Simulation summary

| crystal | space group | system | method | remark | result |
|---|---|---|---|---|---|
| Ca2AgSn | Fm-3m | - | r2SCAN | - | incompressibility 44 GPa |
| TaRh3 | P6_3/mmc | cell parameters taken from WRh3 | PBEsol | - | theoretical band gap 0.0 eV |
| Mg2Cd3S3Se2 | R3m | under biaxial strain of +3% in the (0001) plane | HSE06 | - | lowest zone-center optical phonon frequency (negative if imaginary) 30.69 cm⁻¹ |
| Ta3MoGe2C2 | P3m1 | - | LDA | - | formation energy -0.5 eV atom⁻¹ |
| In7As2Sb5 | R3m | uniaxial strain ∥ [11-20]: +1.5% | PBEsol | - | unit-cell edge length a 4.522 Å; c 77.32 Å; crystallographic density Dx 5.625 g cm⁻³; mean distance to the closest neighbouring atom 2.742 Å; shortest Sb–neighbor distance in the first coordination shell 2.797 Å; maximum first-shell Sb–neighbour separation r_max 2.835 Å |
| LiC2O2 | C2/m | (010)-plane biaxial strain: +2%, cell clamped out of plane | mBEEF | - | theoretical band gap 2.7 eV |
| Li3Ti3Ir3SnSi2 | Imm2 | under biaxial strain of +2.25% in the (100) plane | PBEsol | - | average volume per atom 14 A^3/atom |
| TiRu2Al3 | P4/mmm | cell parameters taken from TiCo2Al3 | PBEsol | - | phonon-limited basal-plane resistivity at room temperature 12.77 μΩ-cm; phonon-limited resistivity along the c axis at room temperature 24.19 μΩ-cm; electron-phonon mass enhancement parameter λ 0.434; electronic mean free path at room temperature 5.743 nm |
| Ca2O2Cl3 | C2/m | - | r2SCAN | - | unit-cell edge length a 12.40 Å; b 4.040 Å; c 6.165 Å; crystallographic density Dx 2.376 g cm⁻³; mean distance to the closest neighbouring atom 2.239 Å; conventional unit cell angle β 98.51 ° |
| In3Se2SF3 | R32 | - | r²SCAN+SOC | - | average volume per atom 18 A^3/atom |
| AgHg2LuSe2S2 | Cm | - | MS0 | doubtful: the gap is so narrow that the bands may be inverted | conduction-band effective mass 0.09 m0 |
| YInS2 | R-3m | - | WC | - | θD from elastic constants 290.1 K |
| TiNi6In | P4/mmm | - | PET-OMat-S (machine-learned potential) | - | incompressibility 170 GPa |
| Y2In2AlN5 | R-3m | +3% [0001]/[11-20] shear strain | optB88-vdW | - | theoretical minimum direct energy gap 1.617 eV |
| CdZn3Se3Te | Cm | - | MACE-MPA-0 (machine-learned potential) | - | incompressibility 46 GPa |
| ZnAlPS | R3m | +1% biaxial strain in the (10-10) plane | PBEsol | - | theoretical band gap 1.9 eV |
| Ag2ZnPbTe4 | I-42m | under an applied pressure of 4 GPa | TM | - | electronic DOS in a window of about ±0.2 eV centered on the Fermi energy 0.270 states/eV per atom |
| LiHf2N3 | P-3m1 | - | PET-OMat-S (machine-learned potential) | - | average volume per atom 12 A^3/atom |
| Ti4AsSiN2 | P-6m2 | - | HSE06 | - | average volume per atom 12 A^3/atom |
| InGa2N3 | P3m1 | +2.4% biaxial strain in the (0001) plane | HSE06 | - | theoretical minimum direct energy gap 1.484 eV |
| HfAu4Ag | C2/m | - | HSE06 | doubtful: the cell's symmetry or starting geometry may have kept it from a lower structure | electronic DOS in a window of about ±0.2 eV centered on the Fermi energy 0.426 states/eV per atom |
| In7N3Sb4 | R3 | - | PBEsol | - | elastic tensor component C33 116.3 GPa; elastic tensor component C44 20.12 GPa; ν_VRH 0.337; longitudinal wave speed cL in a polycrystal 3.901 km/s; polycrystalline transverse sound velocity 1.935 km/s; θD from elastic constants 223.4 K |
| TaAuPtPd | I-4m2 | - | r2SCAN | - | average volume per atom 16 A^3/atom |
| Ag3Ga | Pm-3m | under biaxial strain of -1.6% in the (111) plane | r2SCAN | - | theoretical band gap 0.0 eV |